Computed values

With r2SCAN meta-GGA, we obtain for Ru$_{4}$B (space group P$\bar{6}$m2, #187) a density of 11.34 g/cm³, an energy above competing phases of 47 meV/atom, a cohesive energy of 6.37 eV/atom and a states at Fermi level of 0.60 per eV per atom. Calculations on Ni$_{2}$Co$_{3}$Fe$_{5}$ (space group P2/m, #10) with r2SCAN meta-GGA yield a shear modulus of 92 GPa and a Young's modulus of 239 GPa. With r2SCAN meta-GGA, we obtain for TiGa$_{2}$O$_{2}$ (space group P2$_{1}$2$_{1}$2, #18) a formation energy of -1.76 eV per atom. Calculations on AuBO$_{2}$ (space group P1, #1) with r2SCAN meta-GGA yield a formation energy of -1.57 eV per atom. Calculations on La$_{2}$WO$_{7}$ (space group P1, #1) with r2SCAN+rVV10 yield a volume of 13.9 Å³ per atom. Calculations on CaLi$_{2}$C$_{4}$ (space group Pnma, #62) with diffusion Monte Carlo on cohesion (with LDA's fixed nodes) yield a cohesive energy by diffusion Monte Carlo of 5.13 eV per atom. With r2SCAN meta-GGA, we obtain for Mn$_{13}$Si$_{2}$ (space group Cmmm, #65) a density of 6.47 g/cm³, a cohesive energy of 3.47 eV/atom and a states at Fermi level of 0.604 per eV per atom. Calculations on ZnMg$_{3}$Ba$_{2}$P$_{4}$ (space group P$\bar{3}$m1, #164) with LAK yield a volume of 24.8 Å³ per atom.